Computed values

At the LDA level, the (101) face of GaRhSr (space group P4/nmm) (d_slab = 15.0 Å) shows a work function of 3.38 eV.
According to HSE, the (001) surface of BaSn2O3 (space group Imma) (15.4 Å film) has a theoretical energy band gap of 1.61 eV.
At the GGA-PBEsol level, the (110) face of CoFe2Ni (space group Pmmm) (d_slab = 6.1 Å) shows a magnetic moment per atom of 1.91 Bohr magnetons per atom.
At the r2SCAN+SOC level, Ag3Te4V (space group P-43m) shows a theoretical largest Eg near the Fermi energy of 0.541 eV and a theoretical energy separation between the highest filled and lowest empty states of 0.541 eV.
At the GGA-PBEsol level, Mg2RuPt9 (space group P4/mmm) shows an electronic DOS in a window of about ±0.4 eV centered on the Fermi energy of 0.967 states/eV per atom.
At the r²SCAN level, the (100) face of CaPt3Si (space group I4mm) (d_slab = 8.0 Å) shows a specific surface energy of 1.47 J/m2.
At the PET-OMAD-S (machine-learned potential) level, Cu_Zn^× in AuCu2Zn (space group P4/mmm) (pure-element reservoirs, 32-atom supercell) shows a formation enthalpy of 0.37 eV.
At the HSE level, the (110) face of AlAuTi (space group I4mm) (d_slab = 4.1 Å) (remark: doubtful: it includes the strain energy of another functional's geometry) shows a specific surface energy of 1.56 J/m2.
At the r2SCAN+SOC level, Al4Ni2TiZn (space group I4/mmm) shows an electronic DOS in a window of about ±0.4 eV centered on the Fermi energy of 0.404 states/eV per atom.
At the HSE level, Rb_Ba in BaMgS4Si (space group P21/m) (on 1 of 4 sublattice sites) (remark: doubtful: it includes the strain energy of another functional's geometry) shows a substitution energy of 3.26 eV.
According to r2SCAN+SOC, the (010) surface of Au3GaSn (space group P21/m) (8.4 Å film) has a work function of 4.70 eV.
According to r²SCAN, Si_Rh in Rh3W (space group P63/mmc) (on 1 of 18 sublattice sites) has an a of 5.460 Å, a lattice constant c of 4.351 Å, an avg. dopant–NN distance (12 neighbors) of 2.696 Å and a change in cell volume per atom of -0.144 %.
According to r²SCAN, the (110) face of GaRhSb (space group F-43m) (d_slab = 8.6 Å) has an electronic DOS in a window of about ±0.2 eV centered on the Fermi energy of 0.473 states/eV per atom.
According to HSE, Zn_Sn^× (4-fold site) in Rh4Sn3Sr2Zn (space group P-4m2) (30-atom supercell) has an electronic DOS in a window of about ±0.4 eV centered on the Fermi energy of 0.338 states/eV per atom.
At the rev-vdW-DF2 level, STa3Te (space group Cmcm) shows an electronic DOS in a window of about ±0.4 eV centered on the Fermi energy of 0.618 states/eV per atom and an enthalpy of mixing ΔH_mix from the I4/mmm end members Ta3Te2 and Ta3S2 of -8.489 meV atom⁻¹.
At the GGA-PBEsol level, TiRhAs (space group P31m) shows an electronic DOS in a window of about ±0.4 eV centered on the Fermi energy of 0.726 states/eV per atom.